{"formula": "hexagonal BN", "sg": "No. 186", "case": "γ-line for a rigid shift of 1/3[-12-10] on the (10-10) plane, slip between atomic layers separated by 1.47 Å", "xc": "r2SCAN meta-GGA", "modulus of the Burgers vector for this slip [angstrom]": 2.544}
{"formula": "gaseous Pt(CO)2(SMe2)", "case": "name: dicarbonyl(dimethyl sulfide)platinum", "xc": "ωB97M-V//ωB97X-D3(BJ)", "change in cation energy upon geometry optimization from the neutral structure [eV]": -0.87, "energy change on structural relaxation of the anion after vertical electron attachment [eV]": -0.12}
{"formula": "clean Pt(111)", "case": "one impact of a neutral 14.3 eV Xe atom, 45° off-normal incidence, aimed along a line 0.70 Å from one top-layer Pt atom and 1.57 Å from another, substrate temperature 0 K", "xc": "r2SCAN molecular dynamics", "remark": "not checked against measurements; one trajectory, not a mean", "reflected Xe kinetic energy [eV]": 5.42, "scattered Xe energy normalized to its incident energy [%]": 37.9, "θf (scattered Xe, from normal) [°]": 48, "scattering angle of reflected Xe relative to the incident direction [°]": 92}
{"formula": "clean Si0.75Ge0.25(001)-2×1", "case": "band of the wag of SiH2 bonded to two Si (mixed with the twist of SiH2 bonded to two Si; one mode per cell) at the reacting site after the step Si2H6(g) → Si2H5* + H* (at the two atoms of one dimer (bare Si and bare Si)), A_cell = 2.4 nm²", "xc": "GGA-PBEsol", "remark": "not checked against measurements; the product may have lower forms", "IR intensity per cell with the field normal to the surface [km/mol]": 0.8}
{"formula": "H atom loss from gaseous GeH3(NCO) to form GeH2(NCO)", "xc": "B2GP-PLYP-D3(BJ)//ωB97X-D3(BJ)", "remark": "not checked against measurements", "BDE(0 K) [eV]": 3.47}
{"formula": "surface reaction CH3C(CH2)NH_ads → CH3C(CH2)N_ads + H_ads on single-crystal Cu(111)", "xc": "rev-vdW-DF2", "remark": "this method missed its lab check", "activation energy from the adsorbed reactant [eV]": 1.65}
{"formula": "dissociative electron attachment to gas-phase V(NH2)2 forming NH2⁻ and V(NH2)", "xc": "r2SCAN-D4//ωB97X-D3(BJ)", "remark": "not checked against measurements", "thermodynamic threshold energy at 0 K [eV]": 3.09}
{"formula": "reaction Mo(N(CH3)2)(NH)* + H* → Mo(NH)* + HN(CH3)2* on Mo/N-terminated β-Mo2N(001)", "xc": "rev-vdW-DF2", "remark": "this method puts whole depositions too far uphill; the program warned about an electronic state", "ΔE_rxn (species adsorbed separately) [eV]": 1.22}